First-principles data

Q: What does r²SCAN+rVV10 give for the reaction Hf(NMe2)4 → Hf(NMe2)3* + NMe2* (Hf(NMe2)4 = tetrakis(dimethylamido)hafnium) on (110) face of molybdenum with a half monolayer of atomic oxygen adsorbed in threefold hollow positions (2×1 periodicity) (cell footprint 1.12 nm²) (remark: not checked against measurements)?
A: The reaction energy (from the separated reactants to the adsorbed products) is -3.51 eV.

Q: What does rev-vdW-DF2//r²SCAN+rVV10 give for the reaction [C5H7O2]* + Hf(NMe2)4 → NMe2* + [C5H7O2]Hf(NMe2)3* (Hf(NMe2)4 = tetrakis(dimethylamido)hafnium) at a full inhibitor layer of acetylacetone (enol) (bound by Hacac → C5H7O2* + H*; 2.6 per nm²) on clean TiSi2(001) with the C54 structure (cell footprint 1.57 nm²) (remark: not checked against measurements; other bonds change too; the slab has a lower form)?
A: The reaction energy (from the separated reactants to the adsorbed products) is 0.64 eV.

Q: What does rev-vdW-DF2 give for the reaction Ru(dmbd)(CO)2* → Ru(dmbd)(CO)* + CO* on Ru(10-15) (dmbd: 2,3-dimethylbutadiene) (remark: this method puts whole depositions too far uphill; a bond is so stretched that an adsorbate may be little more than its pieces)?
A: The reaction energy (each species adsorbed separately) is -0.12 eV.

Task: estimate the RPBE//rev-vdW-DF2 result for the reaction SiOC(CF3)(CHC(CF3)(O))* → hfac* + Si* on Ir(211) (hfac: hexafluoroacetylacetonate) (remark: not checked against measurements).
Answer: reaction energy (each species adsorbed separately) -0.09 eV

Q: What does r²SCAN+rVV10 give for the reaction SiMe3(NHSiMe3) → hmds* + H* (by N-H scission; SiMe3(NHSiMe3) = hexamethyldisilazane) on W(110) (clean surface) (cell footprint 1.13 nm²) (remark: not checked against measurements)?
A: The reaction energy (from the separated reactants to the adsorbed products, with the surface annealed) is -1.72 eV.

Q: What does optB88-vdW//rev-vdW-DF2 give for the reaction Al(N(CH3)2)(Cp)* → Al(N(CH3)2)* + (Cp)* on Al-terminated Al3Ti(110) (remark: this method puts whole depositions too far uphill)?
A: The reaction energy (each species adsorbed separately) is 0.82 eV.

Task: estimate the RPBE//rev-vdW-DF2 result for the reaction hfac* → CHC(CF3)O* + CF3CO* on Rh(111) (hfac: hexafluoroacetylacetonate) (remark: not checked against measurements).
Answer: reaction energy (each species adsorbed separately) -0.26 eV

Task: estimate the HSE06-D3(BJ)//r²SCAN+rVV10 with a ωB97M-V cluster correction result for the reaction O-H* + CoCp2 → O-Co(C5H5)* + CpH (CoCp2 = bis(cyclopentadienyl)cobalt) on amorphous SiO2 with 4.1 OH per nm² (1.45 nm² cell) (remark: not checked against measurements; one patch of a glass that a learned potential made; other bonds change too; the slab has a lower form).
Answer: reaction energy (from the separated reactants to the adsorbed products) -0.58 eV

Task: estimate the rev-vdW-DF2//r²SCAN+rVV10 result for the reaction ethanedithiol → C2H5S2* + H* (by S-H scission; ethanedithiol = 1,2-ethanedithiol) on amorphous HfO2 with 6.7 OH/nm² (cell footprint 1.19 nm²) (remark: not checked against measurements; one patch of a glass that a learned potential made).
Answer: reaction energy (from the separated reactants to the adsorbed products) -0.78 eV

Task: estimate the optB88-vdW//r²SCAN+rVV10 result for the reaction GeCl4 → GeCl3* + Cl* on silicon (100) surface, 2×1 dimer reconstruction, with one hydrogen atom on each dimer atom (cell footprint 1.18 nm²) (remark: not checked against measurements).
Answer: reaction energy (from the separated reactants to the adsorbed products) -1.10 eV